single Au adatom at a square-microfacet (A-type) step on the Cu(111) surface / r2SCAN+rVV10 / E_step − E_terrace (adatom at the lower step edge) -0.664 eV
single Rh adatom at a B-type step on Rh(111) with 50% W in the edge row, at every other site / GGA-PBEsol (remark: the added element's arrangement is assumed) / E_step − E_terrace (adatom at the lower step edge) -1.376 eV